Computed values

r2SCAN+rVV10 gives NaLi3Ta4O12 [Im-3] a volumetric mass density of 7.44 g/cc and an atomization energy per atom of 6.63 eV/atom. LDA gives AcH3 [P63/m] a TDDFT absorption depth at 30.4 nm of 78.7 nm, a TDDFT absorption depth at 58.4 nm of 13.9 nm, a R(30.4 nm) from TDDFT of 0.28 %, a R(58.4 nm) from TDDFT of 2.9 % and an absorption length ratio L_abs(30.4 nm)/L_abs(58.4 nm) of 5.7. r2SCAN predicts that LiScS2 [I41/amd] has a magnetization M of 0.00 μB per atom. r2SCAN+rVV10 predicts that AgScSe2 [R-3m] has a lowest zone-centre optical mode frequency of 55 cm^-1 and a highest phonon frequency at Γ with the non-analytical term correction of 286 cm^-1. r2SCAN, averaged at 300 K gives LaCd₂SbO₆ [#4] a mean hole effective mass mh* of 4.90 m₀. Boltzmann equation in PET-MAD, on a structure that the potential relaxed and DFT didn't gives Pt₂GeO₆ [#31] (temperature: 300) a κC/(κP + κC) at 300 K (phonon BTE, ML potential) of 1 %, a fraction of the scattering of heat-carrying phonons arising from four-phonon (4ph) processes at 300 K in a Boltzmann transport calculation with a machine learning interatomic potential (MLIP) of 3 % and a Λ50 at 300 K (phonon BTE, MLIP) of 65.2 nm. HSE06 predicts that Tl₂SnP₂S₆ [#147] has a calculated Eg (direct) of 1.36 eV. r2SCAN+rVV10 predicts that TlTcO4 [Pnma] has a volumetric mass density of 6.12 g/cc, an energy above the convex hull of competing phases of -124 meV per atom and an atomization energy per atom of 4.87 eV/atom. HSE06 predicts that MgS2 [Pnnm] has a calculated Eg (direct) of 3.04 eV. r2SCAN predicts that rhombohedral ZIS [#160] has an electron density-of-states effective mass of 0.17 m₀, a lightest principal electron mass of 0.16 m₀, an electron effective mass in the heaviest direction of 0.19 m₀, a CB to CB+1 separation ΔE at the CBM k-point of 1.55 eV, a r²SCAN hole DOS mass mdh of 2.43 m₀ and a smallest principal effective mass of holes of 0.56 m₀. r2SCAN predicts that Cs₂SnH₂Cl₄ [#12] has a formation energy from the elements of -1.34 eV/atom. r2SCAN+rVV10 gives Li₄CeSi₂ [#166] a volumetric mass density of 2.94 g/cc, an energy above the convex hull of competing phases of 30 meV per atom and an atomization energy per atom of 3.29 eV/atom. Experiment gives Ga (Cmce) a cohesive energy of 277 kJ/mol (enthalpy of atomization). Experiment gives Ga (alpha (A11), Cmce) a density of 5.91 g/cm³. r2SCAN+rVV10 gives gallium [#225] a volumetric mass density of 6.60 g/cc, an atomization energy per atom of 2.91 eV/atom and a N(EF) of 0.398 per eV per atom. r2SCAN gives silver zinc phosphate [#14] a volumetric mass density of 4.53 g/cc, an energy above the convex hull of competing phases of -9 meV per atom and an atomization energy per atom of 4.53 eV/atom. r2SCAN+U+rVV10 predicts that hexagonal SrNiO3 [P63/mmc] has a magnetization M of 0.00 μB per atom. r2SCAN predicts that KLiHfTe3 [Cmcm] has a cell volume per atom of 30.3 Å³ per atom. r2SCAN gives KThP₃O₁₀ [#19] an ε∞ of 2.74, a lowest zone-centre optical mode frequency of 47 cm^-1 and a highest phonon frequency at Γ with the non-analytical term correction of 1267 cm^-1. r2SCAN gives YCuMgS₃ [#63] a formation energy from the elements of -1.57 eV/atom. PBEsol gives RuIr₃B [#156] a minimum plasma energy ħω_p over all directions of 4.07 eV, a maximum directional plasma frequency ωp,max of 8.01 eV, an RMS Fermi velocity vF,rms of 5.90 10⁵ m/s, a ρλ figure of merit of 6.2 10⁻¹⁶ Ω m², a ρ0λ along the optimal transport axis of 4.8 10⁻¹⁶ Ω m² and a resistivity–mean free path product along the least favorable axis of 16.2 10⁻¹⁶ Ω m². PBEsol predicts that ReBe₂B [#164] has a formation energy from the elements of 0.19 eV/atom. r2SCAN+rVV10 gives SeBr₂Cl₂ [#121] a volumetric mass density of 3.59 g/cc, an energy above the convex hull of competing phases of 6 meV per atom and an atomization energy per atom of 1.99 eV/atom. PBEsol predicts that Sc₄Pd₃Pt [#229] (wavelength: 633, thickness: 10) has a smallest principal value of ħω_p of 6.27 eV, an intermediate principal plasma energy normalized to the largest of 1, a power reflection coefficient at 633 nm of 57 %, a plasmonic figure of merit −ε′/ε″ at 633 nm of 0.84, a lightness in CIE L*a*b* colour space of 69 and an a* of 9. PBEsol gives Cu₂Ge [#129] a formation energy from the elements of 0.02 eV/atom. HSE06 gives calcium nitride hydride [#227] a formation energy from the elements of -0.79 eV/atom.